Compound & System & Method & Remark & Result \\
\hline
C2H2 adsorbed on α-quartz SiO2(0001) with 9.7 geminal silanols per nm² & coverage 0.70 per nm², intact & r2SCAN+rVV10 & some Bader basins are ill defined & adsorbate net charge from Bader analysis 0.01 e \\
ligand-exchange pathway from PtF$_{6}$ + Al(CH$_{3}$)$_{3}$ to Pt(CH$_{3}$)F$_{5}$ + Al(CH$_{3}$)$_{2}$F in the gas phase & - & ωB97X-D3(BJ) & - & length of the newly formed Al–F bond in the second product 1.67 Å; Al–F Mayer bond order in the second product (new bond) 1.06; q$_{Hirshfeld}$(Al) in product 2 0.65 e \\
phosphosilicate glass with one P to eight Si (modelled as Si32P4O74) & reaction P=O + NH3 → P(NH2)-OH of one molecule with one P=O bond, at one 1.45 Å bond picked as typical, with the attacked P bonded to 4 O, and the double bond's O to 1 P & r2SCAN+rVV10 & this method missed its lab check on reaction energies; the glass is a bond-switching model; other bonds change too & reaction energy relative to the gas-phase molecule and the pristine glass (negative = exothermic) 0.54 eV \\
gas-phase reaction Zr(NMe2)3(OH) → Zr(NMe2)3 + OH & - & r2SCAN-D4//PBE0-D3(BJ) & not checked against measurements & bond strength as the dissociation enthalpy at T = 298 K 513.5 kJ/mol \\